Crystal & Symmetry & System & Method & Remark & Result \\
\hline
wurtz-stannite AgCd$_2$GaSe$_4$(0 1 0) & Pmn2$_1$, orthorhombic & Cd$_2$Se$_2$-terminated, with GaSe beneath, from the bulk band edges & r²SCAN+rVV10 & - & electron affinity (EA) 4.99 eV \\
Zn$_{0.25}$Mg$_{0.75}$GeP$_2$ & I$\bar{4}$2d, tetragonal & randomly mixed alloy & DFT-HSE06 & - & computed band gap including spin-orbit coupling 2.08 eV; computed band-gap bowing 0.00 eV \\
Mg5Te4S & I-4m2 & Mg and Te on each other's sites, charge: 0 & r²SCAN+rVV10 & ends as another defect, in which an exchanged atom lies far from the site that it was given & formation energy of a pair of neighbouring anti-site defects 5.64 eV \\
aragonite (CaCO$_3$) & - & sodium incorporated on the calcium sublattice (NaCa), in the growth that favours it most & r²SCAN with HSE06 band edges & further charges may be stable & E$_{form}$ (E$_F$ at midgap) -0.56 eV \\